{"formula": "Si2Te3", "sg": "P-31m, #162", "xc": "r2SCAN+rVV10", "crystal density [g/cm³]": 4.43, "energy above the convex hull of competing phases [meV/atom]": 23, "cohesion energy [eV/atom]": 3.50, "experimental value": "Si2Te3 (P-31c): density 4.39 g/cm³"}
{"formula": "Cu2BeSiS4", "sg": "I-42m, #121", "xc": "DFT (r2SCAN)", "crystal density [g/cm³]": 3.66, "energy above the convex hull of competing phases [meV/atom]": 35, "cohesion energy [eV/atom]": 4.21}
{"formula": "In4GaN5", "sg": "Cmc21", "xc": "DFT (r2SCAN)", "crystal density [g/cm³]": 6.80, "energy above the convex hull of competing phases [meV/atom]": 16, "cohesion energy [eV/atom]": 3.83}
{"formula": "LiTlFe4O8", "sg": "F-43m, #216", "xc": "r2SCAN+U", "crystal density [g/cm³]": 5.83, "energy above the convex hull of competing phases [meV/atom]": 56}
{"formula": "Y2NiB3", "sg": "Pmmm, #47", "xc": "DFT (r2SCAN)", "crystal density [g/cm³]": 5.55, "cohesion energy [eV/atom]": 5.74, "D(E_F) [per eV per atom]": 0.458}
{"formula": "Ni2Al3Si", "sg": "P-4m2, #115", "xc": "DFT (r2SCAN)", "crystal density [g/cm³]": 4.38, "energy above the convex hull of competing phases [meV/atom]": 46, "cohesion energy [eV/atom]": 4.61, "D(E_F) [per eV per atom]": 0.36}
{"formula": "Ca2AlSbO6", "sg": "P21/c, #14", "xc": "DFT (r2SCAN)", "crystal density [g/cm³]": 4.90, "energy above the convex hull of competing phases [meV/atom]": -11, "cohesion energy [eV/atom]": 5.52}
{"formula": "Li4Al2Ti5Nb4O25", "sg": "P1, #1", "xc": "DFT (r2SCAN)", "crystal density [g/cm³]": 3.89, "energy above the convex hull of competing phases [meV/atom]": 95, "cohesion energy [eV/atom]": 6.31}
{"formula": "C2H2B3N3", "sg": "R3m", "xc": "r2SCAN+rVV10", "crystal density [g/cm³]": 2.13, "energy above the convex hull of competing phases [meV/atom]": 17, "cohesion energy [eV/atom]": 6.23}
{"formula": "LiLu2AgMg8S12", "sg": "Pm, #6", "xc": "DFT (r2SCAN)", "crystal density [g/cm³]": 3.79, "energy above the convex hull of competing phases [meV/atom]": 37, "cohesion energy [eV/atom]": 4.26}
{"formula": "tetragonal Ni3P", "xc": "DFT (r2SCAN)", "crystal density [g/cm³]": 8.08, "energy above the convex hull of competing phases [meV/atom]": -16, "cohesion energy [eV/atom]": 4.77, "D(E_F) [per eV per atom]": 0.54, "experimental value": "density 7.66 g/cm³ (X-ray)"}
{"formula": "LiGaTi2O6", "sg": "P1, #1", "xc": "DFT (r2SCAN)", "crystal density [g/cm³]": 4.21, "cohesion energy [eV/atom]": 5.87}
{"formula": "PdSiSe", "sg": "Pca21, #29", "xc": "r2SCAN+rVV10", "crystal density [g/cm³]": 6.69, "energy above the convex hull of competing phases [meV/atom]": 119, "cohesion energy [eV/atom]": 4.47}
{"formula": "NaCaCu2H6", "sg": "P4/mmm", "xc": "DFT (r2SCAN)", "crystal density [g/cm³]": 3.68, "energy above the convex hull of competing phases [meV/atom]": 20, "cohesion energy [eV/atom]": 2.75, "D(E_F) [per eV per atom]": 0.11}
{"formula": "LiMgTiWO6", "sg": "R3, #146", "xc": "r2SCAN+rVV10", "crystal density [g/cm³]": 5.85, "cohesion energy [eV/atom]": 6.14, "D(E_F) [per eV per atom]": 0.249}
{"formula": "rutile CrO2", "xc": "DFT (r2SCAN)", "crystal density [g/cm³]": 4.93, "D(E_F) [per eV per atom]": 0.14, "experimental value": "density 4.89 g/cm³ (tetragonal, 298 K)"}
{"formula": "ZrI2", "sg": "P63/mmc, #194", "xc": "r2SCAN+D4", "crystal density [g/cm³]": 6.07, "energy above the convex hull of competing phases [meV/atom]": 28}
{"formula": "Hf2ZrB4P", "sg": "P-6m2, #187", "xc": "DFT (r2SCAN)", "crystal density [g/cm³]": 9.11, "energy above the convex hull of competing phases [meV/atom]": 134, "cohesion energy [eV/atom]": 6.88, "D(E_F) [per eV per atom]": 0.20}
{"formula": "CdAl2GeP4", "sg": "I-42m", "xc": "DFT (r2SCAN)", "crystal density [g/cm³]": 3.52, "energy above the convex hull of competing phases [meV/atom]": 4, "cohesion energy [eV/atom]": 3.66}
{"formula": "TmHO", "sg": "R-3m", "xc": "DFT (r2SCAN)", "crystal density [g/cm³]": 8.69, "energy above the convex hull of competing phases [meV/atom]": 17}
{"formula": "α-V2O5", "sg": "Pmmn, #59", "xc": "r2SCAN+rVV10", "crystal density [g/cm³]": 3.50, "energy above the convex hull of competing phases [meV/atom]": 13, "cohesion energy [eV/atom]": 5.92, "experimental value": "density 3.36 g/cm³ (293 K), cohesive energy 5.6292 eV per atom (0 K)"}
{"formula": "PtTe", "sg": "R-3m, #166", "xc": "r2SCAN+rVV10", "crystal density [g/cm³]": 11.69, "energy above the convex hull of competing phases [meV/atom]": -8, "cohesion energy [eV/atom]": 4.68, "D(E_F) [per eV per atom]": 0.44}
{"formula": "LuCu6Ta7O22", "sg": "C2", "xc": "DFT (r2SCAN)", "crystal density [g/cm³]": 8.34, "energy above the convex hull of competing phases [meV/atom]": 56, "cohesion energy [eV/atom]": 6.52}
{"formula": "LiCo3Ni4Si14", "sg": "Immm, #71", "xc": "DFT (r2SCAN)", "crystal density [g/cm³]": 4.96, "energy above the convex hull of competing phases [meV/atom]": 33, "cohesion energy [eV/atom]": 4.92, "D(E_F) [per eV per atom]": 0.12}